crystal  space group  system  method  remark  effective activation energy at 300 °C of diffusion by the Ta vacancy, formation plus migration (in the basal plane) [eV]  effective activation energy at 300 °C of diffusion by the divacancy, formation plus migration (in the basal plane) [eV]  effective activation energy at 300 °C of diffusion by the Ta interstitial, formation plus migration (in the basal plane) [eV]
Ta2Si  I4/mcm  0.2 at.% excess Si  r2SCAN + dilute-defect thermodynamics  this method missed its lab check on diffusion in compounds  4.90  7.72  9.90